InTiO2(AsO4) (P-1)
functional: r²SCAN
volume: 12.7 A^3/atom